Computed values

| Compound | Case | Method | Remark | Strain energy relative to the stress-free cell [meV per formula unit] | Mean in-plane stress (positive if tensile) [GPa] |
|---|---|---|---|---|---|
| rutile TiO2 | (110) film at -3% biaxial strain, space group Imma | r²SCAN+rVV10 | not checked against measurements; functionals give different space groups | 113.6 | -19.8 |